Relaxed structures from a DFT study of Ru at the coincidence interface of Rh(111) with Ti(0001)

They can include metastable forms and reference structures, such as a clean host or a free molecule. Learned potentials proposed many of the starting structures, and made any amorphous part.

A periodic cell (Rh95RuTi52), relaxed in r2SCAN with the first 29 atoms held:
148
Lattice="10.749 0 0 -5.3745 9.3089 0 -5.3745 3.103 22.1486" pbc="T T T"
Ti -4.969 7.659 18.939
Ti -3.785 2.795 19.011
Ti -0.864 3.446 18.991
Ti 2.001 4.011 18.991
Ti 4.849 4.749 19.002
Ti -2.893 5.594 19.023
Ti 0.08 6.21 18.991
Ti 2.954 6.893 19.023
Ti -1.983 8.308 19.002
Ti 0.976 9.065 19.011
Ti -7.024 9.92 19.002
Ti -4.219 10.489 19.023
Ti -1.349 11.116 19.011
Rh 0.406 4.556 21.026
Rh -6.277 6.887 21.047
Rh -3.647 6.912 21.047
Rh -4.983 9.177 21.047
Rh -2.258 4.454 21.055
Rh -4.87 4.568 21.092
Rh 3.139 4.638 21.051
Rh -1.033 6.882 21.051
Rh 1.65 6.914 21.055
Rh -7.695 9.118 21.092
Rh -2.342 9.29 21.092
Rh -6.264 11.456 21.051
Rh -3.549 11.609 21.055
Rh 0.303 9.237 21.178
Rh -8.971 11.435 21.178
Rh -0.864 11.614 21.178
Rh 1.775 0.653 1.221
Rh 4.454 0.665 1.194
Rh 7.123 0.701 1.195
Rh 9.815 0.718 1.219
Rh 0.417 3.005 1.194
Rh 3.092 2.98 1.191
Rh 5.757 2.995 1.194
Rh 8.444 3.017 1.193
Rh -0.947 5.321 1.194
Rh 1.742 5.346 1.193
Rh 4.398 5.319 1.224
Rh 7.085 5.321 1.221
Rh -2.253 7.635 1.224
Rh 0.425 7.673 1.192
Rh 3.101 7.699 1.216
Rh 5.778 7.661 1.255
Rh -0.94 2.244 3.386
Rh 1.747 2.226 3.395
Rh 4.43 2.221 3.388
Rh 7.118 2.237 3.389
Rh -2.287 4.556 3.396
Rh 0.403 4.557 3.396
Rh 3.076 4.551 3.392
Rh 5.763 4.551 3.396
Rh -3.625 6.876 3.399
Rh -0.927 6.875 3.394
Rh 1.75 6.888 3.388
Rh 4.425 6.886 3.403
Rh -4.966 9.218 3.403
Rh -2.271 9.2 3.396
Rh 0.413 9.21 3.389
Rh 3.093 9.228 3.395
Rh 0.416 1.464 5.577
Rh 3.102 1.461 5.582
Rh 5.778 1.453 5.58
Rh 8.469 1.456 5.578
Rh -0.936 3.783 5.6
Rh 1.754 3.788 5.582
Rh 4.431 3.786 5.58
Rh 7.115 3.763 5.579
Rh -2.279 6.087 5.59
Rh 0.386 6.104 5.599
Rh 3.073 6.119 5.576
Rh 5.773 6.101 5.569
Rh -3.619 8.432 5.568
Rh -0.944 8.437 5.577
Rh 1.732 8.442 5.58
Rh 4.429 8.445 5.57
Rh -4.972 7.658 7.714
Rh 3.056 7.683 7.747
Rh -3.593 10 7.748
Rh -2.254 3.005 7.78
Rh 0.417 3.028 7.779
Rh 3.087 3.031 7.78
Rh 5.765 3.007 7.778
Rh -3.62 5.294 7.75
Ru -0.941 5.311 7.754
Rh 1.712 5.346 7.78
Rh 4.406 5.359 7.752
Rh -2.29 7.61 7.754
Rh 0.372 7.636 7.781
Rh -6.281 10 7.751
Rh -0.936 9.972 7.778
Rh 1.753 9.999 7.778
Rh 4.399 6.985 9.942
Rh -4.877 9.187 9.937
Rh -2.331 4.479 10.048
Rh 5.68 4.545 10.025
Rh -3.708 6.81 9.951
Rh -1.02 6.817 10.045
Rh -2.231 9.133 10.027
Rh 3.125 9.305 10.027
Rh -0.844 2.201 10.07
Rh 1.837 2.23 10.064
Rh 4.453 2.201 10.069
Rh 7.085 2.23 10.072
Rh 0.404 4.558 10.072
Rh 3.066 4.657 10.061
Rh 1.695 6.966 10.073
Rh 0.413 9.244 10.067
Ti -2.139 2.217 12.101
Ti 0.739 2.901 12.128
Ti 3.716 3.523 12.096
Ti -4.035 4.363 12.12
Ti -1.182 5.101 12.114
Ti 1.687 5.668 12.127
Ti 4.612 6.32 12.108
Ti -3.202 7.306 12.112
Ti -0.333 7.931 12.095
Ti 2.468 8.502 12.119
Ti -5.527 9.361 12.111
Ti -2.564 10.116 12.12
Ti 0.413 10.763 12.18
Ti -3.731 2.675 14.431
Ti -0.856 3.376 14.38
Ti 2.074 4.05 14.381
Ti 4.947 4.745 14.407
Ti -2.899 5.54 14.376
Ti 0.022 6.249 14.375
Ti 2.926 6.938 14.378
Ti -4.959 7.66 14.353
Ti -2.013 8.392 14.408
Ti 0.853 9.087 14.427
Ti -7.067 9.845 14.408
Ti -4.154 10.502 14.378
Ti -1.258 11.221 14.428
Ti 0.797 2.864 16.737
Ti 3.725 3.572 16.741
Ti -4.126 4.371 16.712
Ti -1.252 5.064 16.736
Ti 1.676 5.741 16.735
Ti -6.199 6.439 16.69
Ti -3.293 7.202 16.69
Ti -0.396 7.921 16.742
Ti 2.515 8.577 16.711
Ti -5.407 9.336 16.69
Ti -2.538 10.033 16.713
Ti -7.477 11.485 16.741
Ti 0.406 10.762 16.769

A periodic cell (Rh95RuTi52), relaxed in r2SCAN with the first 29 atoms held:
148
Lattice="10.749 0 0 -5.3745 9.3089 0 -5.3745 3.103 22.1486" pbc="T T T"
Ti -4.969 7.659 18.939
Ti -3.785 2.795 19.011
Ti -0.864 3.446 18.991
Ti 2.001 4.011 18.991
Ti 4.849 4.749 19.002
Ti -2.893 5.594 19.023
Ti 0.08 6.21 18.991
Ti 2.954 6.893 19.023
Ti -1.983 8.308 19.002
Ti 0.976 9.065 19.011
Ti -7.024 9.92 19.002
Ti -4.219 10.489 19.023
Ti -1.349 11.116 19.011
Rh 0.406 4.556 21.026
Rh -6.277 6.887 21.047
Rh -3.647 6.912 21.047
Rh -4.983 9.177 21.047
Rh -2.258 4.454 21.055
Rh -4.87 4.568 21.092
Rh 3.139 4.638 21.051
Rh -1.033 6.882 21.051
Rh 1.65 6.914 21.055
Rh -7.695 9.118 21.092
Rh -2.342 9.29 21.092
Rh -6.264 11.456 21.051
Rh -3.549 11.609 21.055
Rh 0.303 9.237 21.178
Rh -8.971 11.435 21.178
Rh -0.864 11.614 21.178
Rh 1.776 0.652 1.22
Rh 4.456 0.666 1.189
Rh 7.124 0.702 1.19
Rh 9.817 0.717 1.223
Rh 0.418 3.005 1.192
Rh 3.093 2.98 1.191
Rh 5.758 2.994 1.19
Rh 8.445 3.017 1.192
Rh -0.946 5.321 1.193
Rh 1.743 5.345 1.193
Rh 4.399 5.319 1.222
Rh 7.086 5.322 1.22
Rh -2.252 7.634 1.223
Rh 0.426 7.673 1.192
Rh 3.101 7.698 1.22
Rh 5.779 7.661 1.258
Rh -0.939 2.243 3.392
Rh 1.751 2.225 3.394
Rh 4.433 2.221 3.387
Rh 7.118 2.237 3.387
Rh 3.08 4.549 3.392
Rh 5.764 4.548 3.389
Rh -2.287 4.556 3.394
Rh 0.405 4.557 3.394
Rh -3.623 6.875 3.404
Rh -0.927 6.877 3.392
Rh 1.75 6.888 3.394
Rh 4.427 6.886 3.404
Rh -4.963 9.218 3.404
Rh -2.267 9.202 3.389
Rh 0.414 9.212 3.387
Rh 3.092 9.229 3.39
Rh 0.42 1.466 5.574
Rh 3.106 1.459 5.579
Rh 5.779 1.454 5.578
Rh 8.471 1.452 5.577
Rh -0.936 3.772 5.585
Rh 1.754 3.788 5.584
Rh 4.435 3.787 5.577
Rh 7.121 3.767 5.579
Rh -2.28 6.089 5.573
Rh 0.396 6.11 5.584
Rh 3.074 6.116 5.573
Rh 5.773 6.112 5.582
Rh -3.626 8.428 5.582
Rh -0.943 8.433 5.577
Rh 1.737 8.445 5.579
Rh 4.442 8.439 5.582
Rh -3.639 5.304 7.746
Ru -4.97 7.659 7.702
Rh 3.075 7.687 7.745
Rh -3.595 9.987 7.746
Rh -2.261 2.994 7.779
Rh 0.426 3.014 7.775
Rh 3.092 3.03 7.779
Rh 5.767 3.008 7.777
Rh -0.941 5.31 7.775
Rh 1.732 5.346 7.775
Rh 4.416 5.373 7.752
Rh -2.307 7.62 7.752
Rh 0.384 7.647 7.779
Rh -6.268 9.984 7.752
Rh -0.935 9.973 7.777
Rh 1.757 9.997 7.777
Rh -3.699 6.811 9.934
Rh 4.406 6.985 9.935
Rh -4.872 9.188 9.934
Rh 5.681 4.546 10.031
Rh -2.225 9.133 10.031
Rh 3.129 9.303 10.031
Rh -0.841 2.2 10.059
Rh 1.841 2.226 10.059
Rh 4.456 2.202 10.066
Rh 7.088 2.227 10.067
Rh -2.331 4.479 10.061
Rh 0.405 4.557 10.089
Rh 3.069 4.658 10.059
Rh -1.015 6.815 10.057
Rh 1.704 6.965 10.061
Rh 0.418 9.242 10.066
Ti -2.139 2.213 12.096
Ti 0.735 2.898 12.123
Ti 3.711 3.52 12.095
Ti -4.037 4.356 12.119
Ti -1.19 5.099 12.124
Ti 1.678 5.664 12.123
Ti 4.607 6.315 12.114
Ti -3.218 7.31 12.114
Ti -0.347 7.93 12.096
Ti 2.46 8.499 12.12
Ti -5.54 9.345 12.115
Ti -2.571 10.115 12.12
Ti 0.411 10.759 12.178
Ti -3.733 2.671 14.429
Ti -0.86 3.37 14.38
Ti 2.068 4.046 14.379
Ti 4.942 4.742 14.408
Ti -2.908 5.54 14.378
Ti 0.02 6.247 14.38
Ti 2.921 6.934 14.378
Ti -4.966 7.657 14.352
Ti -2.02 8.386 14.409
Ti 0.847 9.084 14.429
Ti -7.073 9.844 14.409
Ti -4.161 10.498 14.378
Ti -1.261 11.218 14.429
Ti 0.795 2.862 16.735
Ti 3.721 3.57 16.74
Ti -4.129 4.369 16.712
Ti -1.254 5.062 16.736
Ti 1.675 5.739 16.735
Ti -6.201 6.438 16.691
Ti -3.297 7.201 16.691
Ti -0.4 7.92 16.741
Ti 2.512 8.575 16.71
Ti -5.41 9.335 16.69
Ti -2.541 10.03 16.71
Ti -7.48 11.484 16.741
Ti 0.405 10.761 16.768

A periodic cell (Rh95RuTi52), relaxed in r2SCAN with the first 29 atoms held:
148
Lattice="10.749 0 0 -5.3745 9.3089 0 -5.3745 3.103 22.1486" pbc="T T T"
Ti -4.969 7.659 18.939
Ti -3.785 2.795 19.011
Ti -0.864 3.446 18.991
Ti 2.001 4.011 18.991
Ti 4.849 4.749 19.002
Ti -2.893 5.594 19.023
Ti 0.08 6.21 18.991
Ti 2.954 6.893 19.023
Ti -1.983 8.308 19.002
Ti 0.976 9.065 19.011
Ti -7.024 9.92 19.002
Ti -4.219 10.489 19.023
Ti -1.349 11.116 19.011
Rh 0.406 4.556 21.026
Rh -6.277 6.887 21.047
Rh -3.647 6.912 21.047
Rh -4.983 9.177 21.047
Rh -2.258 4.454 21.055
Rh -4.87 4.568 21.092
Rh 3.139 4.638 21.051
Rh -1.033 6.882 21.051
Rh 1.65 6.914 21.055
Rh -7.695 9.118 21.092
Rh -2.342 9.29 21.092
Rh -6.264 11.456 21.051
Rh -3.549 11.609 21.055
Rh 0.303 9.237 21.178
Rh -8.971 11.435 21.178
Rh -0.864 11.614 21.178
Rh 1.776 0.651 1.216
Rh 4.455 0.663 1.194
Rh 7.125 0.7 1.194
Rh 9.818 0.717 1.22
Rh 0.419 3.003 1.188
Rh 3.093 2.979 1.191
Rh 5.758 2.994 1.194
Rh 8.445 3.015 1.193
Rh -0.946 5.32 1.194
Rh 1.743 5.344 1.194
Rh 4.4 5.317 1.223
Rh 7.086 5.32 1.221
Rh -2.252 7.633 1.224
Rh 0.426 7.671 1.192
Rh 3.101 7.697 1.22
Rh 5.78 7.66 1.26
Rh -0.937 2.243 3.391
Rh 1.75 2.224 3.394
Rh 4.431 2.218 3.388
Rh 7.119 2.234 3.389
Rh 3.077 4.547 3.392
Rh 5.764 4.547 3.395
Rh -2.284 4.554 3.395
Rh 0.405 4.553 3.389
Rh -3.622 6.874 3.404
Rh -0.925 6.873 3.393
Rh 1.749 6.885 3.395
Rh 4.426 6.885 3.404
Rh -4.963 9.218 3.403
Rh -2.269 9.2 3.39
Rh 0.414 9.209 3.389
Rh 3.095 9.228 3.389
Rh 8.469 1.45 5.578
Rh 0.419 1.459 5.578
Rh 3.106 1.457 5.58
Rh 5.778 1.456 5.576
Rh -0.933 3.773 5.585
Rh 1.751 3.789 5.585
Rh 4.432 3.781 5.58
Rh 7.124 3.762 5.583
Rh -2.288 6.087 5.574
Rh 0.395 6.116 5.599
Rh 3.082 6.114 5.574
Rh 5.773 6.1 5.569
Rh -3.614 8.432 5.569
Rh -0.934 8.426 5.591
Rh 1.727 8.438 5.593
Rh 4.43 8.443 5.569
Rh -3.629 5.292 7.748
Rh -4.968 7.654 7.713
Rh -3.59 9.997 7.749
Rh -2.26 2.99 7.78
Rh 0.425 3.015 7.778
Rh 3.091 3.026 7.782
Rh 5.767 3.001 7.778
Rh -0.93 5.321 7.778
Rh 1.724 5.355 7.78
Rh 4.407 5.355 7.75
Rh -2.275 7.62 7.753
Ru 0.388 7.644 7.756
Rh 3.05 7.68 7.751
Rh -6.279 9.993 7.75
Rh -0.929 9.959 7.78
Rh 1.747 9.982 7.779
Rh -3.698 6.806 9.942
Rh 4.407 6.979 9.937
Rh -4.873 9.181 9.937
Rh 5.68 4.541 10.025
Rh -1.014 6.815 10.047
Rh -2.229 9.13 10.036
Rh 0.415 9.236 10.048
Rh 3.13 9.297 10.033
Rh -0.842 2.196 10.062
Rh 1.84 2.225 10.066
Rh 4.456 2.194 10.072
Rh 7.085 2.22 10.071
Rh -2.327 4.474 10.066
Rh 0.405 4.554 10.1
Rh 3.068 4.654 10.062
Rh 1.703 6.961 10.051
Ti -2.14 2.219 12.097
Ti 0.737 2.902 12.13
Ti 3.711 3.523 12.097
Ti -4.039 4.363 12.115
Ti -1.191 5.1 12.127
Ti 1.675 5.665 12.125
Ti 4.598 6.321 12.11
Ti -3.215 7.31 12.112
Ti -0.339 7.932 12.092
Ti 2.46 8.508 12.12
Ti -5.535 9.36 12.111
Ti -2.57 10.118 12.124
Ti 0.409 10.766 12.181
Ti -3.734 2.676 14.428
Ti -0.861 3.373 14.382
Ti 2.07 4.051 14.38
Ti 4.944 4.745 14.406
Ti -2.909 5.541 14.377
Ti 0.019 6.251 14.378
Ti 2.918 6.938 14.376
Ti -4.966 7.662 14.352
Ti -2.017 8.389 14.407
Ti 0.847 9.086 14.426
Ti -7.072 9.846 14.408
Ti -4.16 10.5 14.379
Ti -1.263 11.222 14.43
Ti 0.795 2.864 16.737
Ti 3.723 3.572 16.741
Ti -4.129 4.37 16.712
Ti -1.254 5.064 16.736
Ti 1.675 5.742 16.736
Ti -6.201 6.439 16.691
Ti -3.296 7.203 16.69
Ti -0.399 7.922 16.741
Ti 2.512 8.576 16.711
Ti -5.411 9.337 16.691
Ti -2.541 10.031 16.712
Ti -7.481 11.485 16.741
Ti 0.405 10.763 16.769

A periodic cell (Rh95RuTi52), relaxed in r2SCAN with the first 29 atoms held:
148
Lattice="10.749 0 0 -5.3745 9.3089 0 -5.3745 3.103 22.1486" pbc="T T T"
Ti -4.969 7.659 18.939
Ti -3.785 2.795 19.011
Ti -0.864 3.446 18.991
Ti 2.001 4.011 18.991
Ti 4.849 4.749 19.002
Ti -2.893 5.594 19.023
Ti 0.08 6.21 18.991
Ti 2.954 6.893 19.023
Ti -1.983 8.308 19.002
Ti 0.976 9.065 19.011
Ti -7.024 9.92 19.002
Ti -4.219 10.489 19.023
Ti -1.349 11.116 19.011
Rh 0.406 4.556 21.026
Rh -6.277 6.887 21.047
Rh -3.647 6.912 21.047
Rh -4.983 9.177 21.047
Rh -2.258 4.454 21.055
Rh -4.87 4.568 21.092
Rh 3.139 4.638 21.051
Rh -1.033 6.882 21.051
Rh 1.65 6.914 21.055
Rh -7.695 9.118 21.092
Rh -2.342 9.29 21.092
Rh -6.264 11.456 21.051
Rh -3.549 11.609 21.055
Rh 0.303 9.237 21.178
Rh -8.971 11.435 21.178
Rh -0.864 11.614 21.178
Rh 1.777 0.653 1.221
Rh 4.455 0.666 1.193
Rh 7.127 0.703 1.19
Rh 9.816 0.718 1.22
Rh 0.419 3.005 1.194
Rh 3.093 2.981 1.191
Rh 5.759 2.996 1.194
Rh 8.445 3.016 1.187
Rh -0.946 5.322 1.194
Rh 1.744 5.346 1.193
Rh 4.4 5.319 1.223
Rh 7.087 5.323 1.221
Rh -2.251 7.635 1.224
Rh 0.426 7.673 1.192
Rh 3.102 7.699 1.222
Rh 5.78 7.661 1.259
Rh -0.937 2.245 3.392
Rh 1.751 2.225 3.395
Rh 4.434 2.221 3.389
Rh 7.121 2.239 3.387
Rh 3.08 4.549 3.392
Rh -2.284 4.556 3.389
Rh 0.405 4.557 3.395
Rh 5.767 4.55 3.396
Rh -3.621 6.876 3.404
Rh -0.925 6.876 3.392
Rh 1.75 6.889 3.394
Rh 4.428 6.888 3.404
Rh -4.964 9.22 3.398
Rh -2.266 9.201 3.396
Rh 0.418 9.214 3.381
Rh 3.095 9.23 3.395
Rh 0.422 1.46 5.578
Rh 3.107 1.467 5.579
Rh 5.78 1.453 5.577
Rh 8.47 1.456 5.58
Rh -0.934 3.776 5.584
Rh 1.752 3.789 5.586
Rh 4.437 3.784 5.58
Rh 7.125 3.768 5.58
Rh -2.282 6.105 5.593
Rh 0.402 6.107 5.581
Rh 3.079 6.121 5.578
Rh 5.769 6.1 5.565
Rh -3.606 8.431 5.58
Rh -0.945 8.431 5.591
Rh 1.735 8.445 5.58
Rh 4.436 8.446 5.569
Rh -3.623 5.307 7.745
Ru -2.288 7.619 7.729
Rh -4.954 7.661 7.713
Rh 3.064 7.685 7.75
Rh -2.26 2.997 7.78
Rh 0.428 3.015 7.778
Rh 3.093 3.028 7.78
Rh 5.768 3.007 7.779
Rh -0.946 5.322 7.777
Rh 1.73 5.347 7.778
Rh 4.41 5.36 7.75
Rh 0.37 7.645 7.783
Rh -6.275 9.998 7.752
Rh -3.582 9.987 7.75
Rh -0.937 9.963 7.78
Rh 1.755 9.998 7.779
Rh -3.694 6.818 9.921
Rh 4.412 6.988 9.943
Rh -4.87 9.191 9.948
Rh 5.686 4.554 10.025
Rh -2.225 9.134 10.013
Rh 3.13 9.303 10.027
Rh -0.842 2.203 10.062
Rh 1.844 2.231 10.065
Rh 4.459 2.204 10.068
Rh 7.088 2.229 10.072
Rh -2.329 4.481 10.073
Rh 0.404 4.561 10.091
Rh 3.071 4.659 10.061
Rh -1.009 6.819 10.051
Rh 1.703 6.966 10.065
Rh 0.418 9.245 10.078
Ti -2.141 2.213 12.098
Ti 0.733 2.897 12.126
Ti 3.702 3.516 12.094
Ti -4.044 4.354 12.12
Ti -1.193 5.094 12.13
Ti 1.673 5.664 12.126
Ti 4.59 6.311 12.112
Ti -3.207 7.303 12.104
Ti -0.347 7.934 12.102
Ti 2.458 8.501 12.119
Ti -5.538 9.35 12.115
Ti -2.575 10.11 12.119
Ti 0.407 10.761 12.183
Ti -4.965 7.652 14.35
Ti -3.735 2.672 14.43
Ti -0.862 3.368 14.383
Ti 2.066 4.048 14.379
Ti 4.939 4.737 14.406
Ti -2.913 5.539 14.377
Ti 0.015 6.246 14.382
Ti 2.916 6.936 14.378
Ti -2.026 8.387 14.403
Ti 0.847 9.083 14.43
Ti -7.077 9.841 14.409
Ti -4.161 10.498 14.378
Ti -1.269 11.215 14.426
Ti 0.795 2.862 16.737
Ti 3.721 3.57 16.74
Ti -4.13 4.369 16.713
Ti -1.256 5.062 16.737
Ti 1.674 5.739 16.736
Ti -6.202 6.437 16.69
Ti -3.297 7.202 16.691
Ti -0.402 7.92 16.741
Ti 2.511 8.574 16.712
Ti -5.411 9.334 16.69
Ti -2.542 10.03 16.714
Ti -7.481 11.482 16.742
Ti 0.404 10.762 16.768

A periodic cell (Rh95RuTi52), relaxed in r2SCAN with the first 29 atoms held:
148
Lattice="10.749 0 0 -5.3745 9.3089 0 -5.3745 3.103 22.1486" pbc="T T T"
Ti -4.969 7.659 18.939
Ti -3.785 2.795 19.011
Ti -0.864 3.446 18.991
Ti 2.001 4.011 18.991
Ti 4.849 4.749 19.002
Ti -2.893 5.594 19.023
Ti 0.08 6.21 18.991
Ti 2.954 6.893 19.023
Ti -1.983 8.308 19.002
Ti 0.976 9.065 19.011
Ti -7.024 9.92 19.002
Ti -4.219 10.489 19.023
Ti -1.349 11.116 19.011
Rh 0.406 4.556 21.026
Rh -6.277 6.887 21.047
Rh -3.647 6.912 21.047
Rh -4.983 9.177 21.047
Rh -2.258 4.454 21.055
Rh -4.87 4.568 21.092
Rh 3.139 4.638 21.051
Rh -1.033 6.882 21.051
Rh 1.65 6.914 21.055
Rh -7.695 9.118 21.092
Rh -2.342 9.29 21.092
Rh -6.264 11.456 21.051
Rh -3.549 11.609 21.055
Rh 0.303 9.237 21.178
Rh -8.971 11.435 21.178
Rh -0.864 11.614 21.178
Rh 1.777 0.652 1.22
Rh 4.455 0.664 1.194
Rh 7.125 0.701 1.195
Rh 9.817 0.717 1.223
Rh 0.419 3.004 1.193
Rh 3.093 2.98 1.191
Rh 5.76 2.995 1.189
Rh 8.444 3.016 1.188
Rh -0.946 5.32 1.194
Rh 1.743 5.345 1.193
Rh 4.4 5.318 1.224
Rh 7.086 5.32 1.217
Rh -2.252 7.635 1.224
Rh 0.426 7.672 1.192
Rh 3.101 7.697 1.221
Rh 5.78 7.66 1.259
Rh -0.94 2.245 3.385
Rh 1.751 2.224 3.395
Rh 4.434 2.221 3.382
Rh 7.119 2.236 3.388
Rh 3.08 4.546 3.392
Rh 5.765 4.548 3.395
Rh -2.286 4.555 3.394
Rh 0.404 4.554 3.395
Rh -3.622 6.872 3.4
Rh -0.927 6.874 3.393
Rh 1.75 6.886 3.394
Rh 4.429 6.884 3.405
Rh -4.962 9.218 3.405
Rh -2.267 9.2 3.396
Rh 0.414 9.212 3.388
Rh 3.095 9.229 3.396
Rh 0.428 1.456 5.591
Rh 3.098 1.455 5.597
Rh 5.778 1.452 5.578
Rh 8.473 1.453 5.579
Rh -0.932 3.77 5.584
Rh 1.752 3.792 5.581
Rh 4.434 3.78 5.577
Rh 7.123 3.764 5.582
Rh -2.284 6.092 5.577
Rh 0.396 6.105 5.586
Rh 3.08 6.115 5.578
Rh 5.775 6.101 5.569
Rh -3.616 8.444 5.583
Rh -0.934 8.428 5.575
Rh 1.737 8.444 5.582
Rh 4.429 8.44 5.567
Rh -3.631 5.293 7.748
Rh -4.963 7.667 7.715
Rh 3.064 7.683 7.747
Ru -3.59 9.997 7.73
Rh -2.257 2.99 7.779
Rh 0.435 2.996 7.78
Rh 3.086 3.011 7.78
Rh 5.766 3.002 7.778
Rh -0.94 5.306 7.778
Rh 1.73 5.339 7.777
Rh 4.408 5.355 7.751
Rh -2.297 7.632 7.751
Rh 0.385 7.644 7.779
Rh -6.263 9.995 7.754
Rh -0.947 9.971 7.779
Rh 1.756 9.996 7.779
Rh -3.7 6.806 9.946
Rh 4.406 6.981 9.938
Rh -4.866 9.182 9.937
Rh 5.681 4.544 10.023
Rh -2.224 9.134 10.014
Rh 3.132 9.3 10.027
Rh -0.841 2.196 10.071
Rh 1.842 2.226 10.052
Rh 4.457 2.2 10.08
Rh 7.087 2.222 10.071
Rh -2.327 4.474 10.065
Rh 0.406 4.554 10.09
Rh 3.069 4.651 10.06
Rh -1.014 6.815 10.061
Rh 1.702 6.961 10.066
Rh 0.416 9.239 10.068
Ti -2.143 2.218 12.101
Ti 0.732 2.903 12.126
Ti 3.712 3.522 12.099
Ti -4.039 4.362 12.115
Ti -1.191 5.101 12.127
Ti 1.678 5.665 12.127
Ti 4.6 6.32 12.109
Ti -3.215 7.308 12.109
Ti -0.343 7.93 12.098
Ti 2.462 8.499 12.117
Ti -5.537 9.362 12.116
Ti -2.581 10.118 12.114
Ti 0.409 10.759 12.183
Ti -3.737 2.677 14.43
Ti -0.86 3.373 14.382
Ti 2.068 4.048 14.381
Ti 4.943 4.745 14.407
Ti -2.909 5.541 14.377
Ti 0.017 6.248 14.381
Ti 2.92 6.937 14.377
Ti -4.967 7.661 14.352
Ti -2.02 8.393 14.404
Ti 0.85 9.085 14.429
Ti -7.076 9.844 14.408
Ti -4.162 10.502 14.375
Ti -1.265 11.217 14.429
Ti 0.795 2.863 16.737
Ti 3.722 3.571 16.74
Ti -4.129 4.37 16.712
Ti -1.255 5.063 16.737
Ti 1.675 5.74 16.736
Ti -6.202 6.438 16.691
Ti -3.296 7.203 16.69
Ti -0.401 7.922 16.741
Ti 2.512 8.575 16.712
Ti -5.411 9.337 16.693
Ti -2.542 10.031 16.712
Ti -7.481 11.483 16.741
Ti 0.404 10.762 16.768

A periodic cell (Rh95RuTi52), relaxed in r2SCAN with the first 29 atoms held:
148
Lattice="10.749 0 0 -5.3745 9.3089 0 -5.3745 3.103 22.1486" pbc="T T T"
Ti -4.969 7.659 18.939
Ti -3.785 2.795 19.011
Ti -0.864 3.446 18.991
Ti 2.001 4.011 18.991
Ti 4.849 4.749 19.002
Ti -2.893 5.594 19.023
Ti 0.08 6.21 18.991
Ti 2.954 6.893 19.023
Ti -1.983 8.308 19.002
Ti 0.976 9.065 19.011
Ti -7.024 9.92 19.002
Ti -4.219 10.489 19.023
Ti -1.349 11.116 19.011
Rh 0.406 4.556 21.026
Rh -6.277 6.887 21.047
Rh -3.647 6.912 21.047
Rh -4.983 9.177 21.047
Rh -2.258 4.454 21.055
Rh -4.87 4.568 21.092
Rh 3.139 4.638 21.051
Rh -1.033 6.882 21.051
Rh 1.65 6.914 21.055
Rh -7.695 9.118 21.092
Rh -2.342 9.29 21.092
Rh -6.264 11.456 21.051
Rh -3.549 11.609 21.055
Rh 0.303 9.237 21.178
Rh -8.971 11.435 21.178
Rh -0.864 11.614 21.178
Rh 1.777 0.652 1.22
Rh 4.455 0.665 1.193
Rh 7.125 0.701 1.194
Rh 9.817 0.717 1.224
Rh 0.418 3.004 1.189
Rh 3.093 2.98 1.19
Rh 5.759 2.994 1.193
Rh 8.446 3.017 1.188
Rh -0.946 5.319 1.189
Rh 1.744 5.345 1.193
Rh 4.4 5.318 1.223
Rh 7.087 5.321 1.221
Rh -2.252 7.635 1.223
Rh 0.426 7.672 1.192
Rh 3.102 7.697 1.22
Rh 5.779 7.66 1.259
Rh -0.937 2.245 3.391
Rh 1.749 2.226 3.388
Rh 4.433 2.22 3.388
Rh 7.121 2.238 3.381
Rh 3.078 4.546 3.392
Rh 5.766 4.547 3.395
Rh -2.284 4.556 3.393
Rh 0.405 4.556 3.393
Rh -3.62 6.874 3.404
Rh -0.925 6.873 3.386
Rh 1.749 6.886 3.395
Rh 4.427 6.884 3.404
Rh -4.962 9.22 3.404
Rh -2.267 9.2 3.396
Rh 0.415 9.211 3.388
Rh 3.094 9.229 3.395
Rh 5.774 1.449 5.59
Rh 0.424 1.46 5.578
Rh 3.114 1.458 5.591
Rh 8.469 1.454 5.578
Rh -0.933 3.772 5.585
Rh 1.754 3.787 5.583
Rh 4.434 3.787 5.575
Rh 7.122 3.762 5.58
Rh -2.281 6.091 5.576
Rh 0.395 6.109 5.584
Rh 3.078 6.116 5.578
Rh 5.776 6.099 5.569
Rh -3.62 8.431 5.564
Rh -0.939 8.443 5.592
Rh 1.742 8.441 5.576
Rh 4.434 8.445 5.569
Rh -3.631 5.291 7.747
Rh 4.409 5.353 7.75
Rh -2.283 7.632 7.75
Rh -4.967 7.657 7.711
Rh 3.063 7.682 7.747
Rh -2.261 2.99 7.778
Rh 0.429 3.013 7.777
Rh 3.099 3.014 7.78
Rh 5.76 2.989 7.78
Rh -0.939 5.31 7.776
Rh 1.731 5.343 7.777
Rh 0.379 7.66 7.78
Rh -6.274 9.996 7.751
Rh -3.572 9.998 7.752
Ru -0.932 9.969 7.758
Rh 1.745 9.995 7.778
Rh -3.695 6.81 9.935
Rh 4.41 6.982 9.937
Rh -4.868 9.184 9.941
Rh 4.457 2.201 10.049
Rh 5.682 4.544 10.026
Rh -2.223 9.133 10.011
Rh 0.419 9.244 10.049
Rh 3.131 9.299 10.023
Rh -0.841 2.198 10.061
Rh 1.841 2.23 10.072
Rh 7.088 2.224 10.079
Rh -2.329 4.475 10.064
Rh 0.405 4.556 10.089
Rh 3.07 4.654 10.059
Rh -1.013 6.814 10.065
Rh 1.703 6.966 10.066
Ti -2.141 2.217 12.099
Ti 0.732 2.901 12.131
Ti 3.701 3.521 12.097
Ti -4.042 4.358 12.119
Ti -1.192 5.098 12.127
Ti 1.672 5.668 12.126
Ti 4.592 6.317 12.108
Ti -3.218 7.3 12.109
Ti -0.351 7.931 12.096
Ti 2.458 8.506 12.119
Ti -5.536 9.356 12.112
Ti -2.575 10.117 12.116
Ti 0.405 10.761 12.176
Ti -3.737 2.672 14.429
Ti -0.864 3.371 14.383
Ti 2.066 4.052 14.382
Ti 4.94 4.742 14.406
Ti -2.911 5.539 14.378
Ti 0.015 6.248 14.382
Ti 2.916 6.938 14.377
Ti -4.969 7.657 14.352
Ti -2.025 8.391 14.404
Ti 0.845 9.085 14.425
Ti -7.075 9.845 14.408
Ti -4.16 10.5 14.379
Ti -1.266 11.218 14.425
Ti 0.794 2.863 16.736
Ti 3.721 3.571 16.74
Ti -4.13 4.37 16.712
Ti -1.256 5.063 16.737
Ti 1.674 5.741 16.736
Ti -6.203 6.438 16.689
Ti -3.297 7.203 16.689
Ti -0.402 7.921 16.74
Ti 2.51 8.576 16.711
Ti -5.412 9.336 16.689
Ti -2.541 10.031 16.712
Ti -7.482 11.484 16.741
Ti 0.403 10.762 16.767
